Q: What does RPBE//rev-vdW-DF2 give for MoBr$_{4}$ on NH/Mo(110) at a precoverage of 10.7 NH/nm² (supercell area of 1.12 nm²) (remark: the same calculation in rev-vdW-DF2 missed its lab check on clean surfaces; an adsorbed state may be short-lived; it may split as it lands; the clean surface was searched harder than the layer)?
A: The ΔE$_{ads}$ relative to the clean surface (positive = weaker adsorption) is 3.36 eV.

Q: What does r2SCAN+rVV10//rev-vdW-DF2 give for SiHCl$_{3}$ on the N(CH$_{3}$)$_{2}$-modified Mo$_{3}$Si(110) slab (silicon termination, initial N(CH$_{3}$)$_{2}$ surface density 3.7 per nm²) (supercell area of 1.35 nm²) (remark: the same calculation in rev-vdW-DF2 missed its lab check on clean surfaces; the search may have missed a lower arrangement of the layer; it binds differently on the clean surface)?
A: The ΔE$_{ads}$ relative to the clean surface (positive = weaker adsorption) is 0.14 eV.

Q: What does optB88-vdW//rev-vdW-DF2 give for CH$_{3}$ adsorbed on the Rh(211) surface with 1.7 preadsorbed Cp ligands per nm² (supercell area of 1.78 nm²) (remark: the same calculation in rev-vdW-DF2 missed its lab check on clean surfaces; the search may have missed a lower arrangement of the layer; the clean surface's cell may differ in width)?
A: The ΔE$_{ads}$ relative to the clean surface (positive = weaker adsorption) is 0.04 eV.

Task: estimate the optB88-vdW//rev-vdW-DF2 result for SiH$_{3}$N(CH$_{3}$)$_{2}$ adsorbate on delta-Ni$_{2}$Si(100) indexed with b < a < c, Ni termination, precovered with CH$_{2}$CHCH$_{2}$ at 2.9 nm⁻² (supercell area of 1.05 nm²) (remark: the same calculation in rev-vdW-DF2 missed its lab check on clean surfaces; the layer rearranges into a higher form than its reference, and a lower one may exist; it may split as it lands; an adsorbed state may be short-lived).
Answer: ΔE$_{ads}$ relative to the clean surface (positive = weaker adsorption) 0.84 eV

Q: What does rev-vdW-DF2 give for OH on Ir(111) with 1.9 hfac nm⁻² preadsorbed (1.61 nm² cell, hfac: hexafluoroacetylacetonate) (remark: this method missed its lab check on clean surfaces; the layer rearranges into a higher form than its reference, and a lower one may exist; the clean surface's cell may differ in width)?
A: The ΔE$_{ads}$ relative to the clean surface (positive = weaker adsorption) is -0.07 eV.

Q: What does rev-vdW-DF2 give for SiH3SiH2 adsorbed on Co/Si-terminated CoSi(100) precovered with 1.9 (Cp) per nm² (1.56 nm² cell) (remark: this method missed its lab check on clean surfaces; the clean surface's cell may differ in width)?
A: The ΔE$_{ads}$ relative to the clean surface (positive = weaker adsorption) is -0.01 eV.

Task: estimate the optB88-vdW//rev-vdW-DF2 result for H$_{2}$O adsorbate on Ru(0001) with a preadsorbed chd density of 1.9 nm⁻² (1.59 nm² cell, chd: 1,3-cyclohexadiene) (remark: the same calculation in rev-vdW-DF2 missed its lab check on clean surfaces; the clean surface's cell may differ in width).
Answer: ΔE$_{ads}$ relative to the clean surface (positive = weaker adsorption) 0.09 eV

Q: What does RPBE//rev-vdW-DF2 give for Al(CH3CH(CH2)CH3)3 adsorbed on Al/Sc-terminated Al3Sc(111) precovered with 6.9 Br per nm² (supercell area of 2.03 nm²) (remark: the same calculation in rev-vdW-DF2 missed its lab check on clean surfaces; it binds differently on the clean surface)?
A: The ΔE$_{ads}$ relative to the clean surface (positive = weaker adsorption) is 0.26 eV.